## SrLuAgTe3 (Cmcm)
r²SCAN results
high-frequency dielectric constant ε∞ (r2SCAN): 8.10

## Ga2AlB3 (P-3m1)
r²SCAN results
formation energy per atom: 0.10 eV per atom

## Ba4Ag2PbBi2Po2Te4 (R-3m)
r²SCAN+rVV10 results
modulus of rigidity (G): 14 GPa
Young's modulus E: 38 GPa

## Cu3Ga5P2Se6 (I-43m), light: 638, lifetime: 1, gap: HSE06, bands: semilocal
a photovoltaic cell's simulation (drift-diffusion, with HSE06's gap and AMSET on r²SCAN's bands) results
monochromatic cell efficiency η at 638 nm: 40.3 %
open-circuit voltage (VOC) at a laser wavelength of 638 nm: 1.00 V
Jsc/Pin (638 nm laser): 489 mA/W
FF under 638 nm laser irradiation: 83 %